Calculations on amorphous gallium(III) oxide with DFT-r2SCAN (remark: a learned potential made the glass) yield a zero-frequency dielectric constant of 11.3.
Calculations on amorphous La-Si-Nb-O (cation ratio La:Si:Nb = 65:18:17) with DFT-r2SCAN (remark: a learned potential made the glass) yield a zero-frequency dielectric constant of 21.3.
Calculations on amorphous In-Sn-Hf-Al-O (cation ratio In:Sn:Hf:Al = 54:24:17:5) with DFT-r2SCAN (remark: a learned potential made the glass) yield a zero-frequency dielectric constant of 16.0.
Calculations on amorphous (Zr₀.₇₁Si₀.₂₉)O₂ with DFT-r2SCAN (remark: a learned potential made the glass) yield a zero-frequency dielectric constant of 16.1.
Calculations on amorphous Si₁₈.₈La₉Zr₈.₃O₅₆.₂N₇.₇ with DFT-r2SCAN (remark: a learned potential made the glass) yield a zero-frequency dielectric constant of 13.2.
Calculations on amorphous Si60Li20P20 oxide with DFT-r2SCAN (remark: a learned potential made the glass) yield a zero-frequency dielectric constant of 4.66.
With DFT-r2SCAN, we obtain for amorphous Zr-Hf-Al-O (cation ratio Zr:Hf:Al = 57:32:11) (remark: a learned potential made the glass) a zero-frequency dielectric constant of 20.6.
Calculations on amorphous germanium-arsenic-selenium (30 at.% Ge, 29 at.% As and 41 at.% Se) with DFT-r2SCAN (remark: a learned potential made the glass) yield a zero-frequency dielectric constant of 12.7.
With DFT-r2SCAN, we obtain for amorphous Hf₃₂.₈Al₆.₇O₃₀.₃N₃₀.₃ (remark: a learned potential made the glass) a zero-frequency dielectric constant of 22.9.
With DFT-r2SCAN, we obtain for amorphous Hf45Al26Zr21La8 oxide (remark: a learned potential made the glass) a zero-frequency dielectric constant of 18.8.
Calculations on amorphous In-Ga-Zn-Sn-O (cation ratio In:Ga:Zn:Sn = 53:20:18:9) with DFT-r2SCAN (remark: a learned potential made the glass) yield a zero-frequency dielectric constant of 14.4.
With DFT-r2SCAN, we obtain for amorphous ITZO (In:Zn:Sn = 78:13:9) (remark: a learned potential made the glass) a zero-frequency dielectric constant of 14.9.
With DFT-r2SCAN, we obtain for amorphous germanium-antimony-selenium (34 at.% Ge, 12 at.% Sb and 54 at.% Se) (remark: a learned potential made the glass) a zero-frequency dielectric constant of 15.9.
Calculations on amorphous Si/In-doped SnO₂ (14 cation % Si and 10 cation % In) with DFT-r2SCAN (remark: a learned potential made the glass) yield a zero-frequency dielectric constant of 12.5.
Calculations on amorphous In-Si-O (cation ratio In:Si = 73:27) with DFT-r2SCAN (remark: a learned potential made the glass) yield a zero-frequency dielectric constant of 12.8.
Calculations on amorphous Al-Hf-Si-O (cation ratio Al:Hf:Si = 55:35:10) with DFT-r2SCAN (remark: a learned potential made the glass) yield a zero-frequency dielectric constant of 12.3.
With DFT-r2SCAN, we obtain for amorphous Hf-Si-Al-O (cation ratio Hf:Si:Al = 74:19:7) (remark: a learned potential made the glass) a zero-frequency dielectric constant of 14.0.
Calculations on amorphous Hf-Lu-Si-O (cation ratio Hf:Lu:Si = 57:37:6) with DFT-r2SCAN (remark: a learned potential made the glass) yield a zero-frequency dielectric constant of 16.3.
Calculations on amorphous Al59Si22La19 oxynitride with 50% N with DFT-r2SCAN (remark: a learned potential made the glass) yield a zero-frequency dielectric constant of 12.0.
With DFT-r2SCAN, we obtain for amorphous Si-Al-O (cation ratio Si:Al = 51:49) (remark: a learned potential made the glass) a zero-frequency dielectric constant of 5.74.
With DFT-r2SCAN, we obtain for amorphous Ga/Si-doped ZnO (16 cation % Ga and 7 cation % Si) (remark: a learned potential made the glass) a zero-frequency dielectric constant of 11.4.
Calculations on amorphous Si54N40C6 at 2.548 g/cm³ with DFT-r2SCAN (remark: a learned potential made the glass) yield a zero-frequency dielectric constant of 11.1.
Calculations on amorphous Ta-Zr-Al-O (cation ratio Ta:Zr:Al = 67:26:7) with DFT-r2SCAN (remark: a learned potential made the glass) yield a zero-frequency dielectric constant of 18.4.
Calculations on amorphous Al49Si28Hf23 oxide with DFT-r2SCAN (remark: a learned potential made the glass) yield a zero-frequency dielectric constant of 8.90.
With DFT-r2SCAN, we obtain for amorphous (La₀.₇₂Y₀.₂₈)₂O₃ (remark: a learned potential made the glass) a zero-frequency dielectric constant of 24.1.
Calculations on amorphous Hf-Zr-Y-Si-O (cation ratio Hf:Zr:Y:Si = 49:31:11:9) with DFT-r2SCAN (remark: a learned potential made the glass) yield a zero-frequency dielectric constant of 18.1.
Calculations on amorphous (Si₀.₈Ge₀.₂)O₂ with DFT-r2SCAN (remark: a learned potential made the glass) yield a zero-frequency dielectric constant of 4.11.
Calculations on amorphous Sn-Al-W-O (cation ratio Sn:Al:W = 70:16:14) with DFT-r2SCAN (remark: a learned potential made the glass) yield a zero-frequency dielectric constant of 14.4.
With DFT-r2SCAN, we obtain for amorphous Al-doped SnO₂ (21 cation % Al) (remark: a learned potential made the glass) a zero-frequency dielectric constant of 13.1.
With DFT-r2SCAN, we obtain for amorphous Si₂₄Al₁₃.₄Ca₂O₄₁.₈N₁₈.₈ (remark: a learned potential made the glass) a zero-frequency dielectric constant of 7.33.
With DFT-r2SCAN, we obtain for amorphous Si89La11 oxide (remark: a learned potential made the glass) a zero-frequency dielectric constant of 5.55.
With DFT-r2SCAN, we obtain for amorphous IZO (Zn:In = 64:36) (remark: a learned potential made the glass) a zero-frequency dielectric constant of 13.8.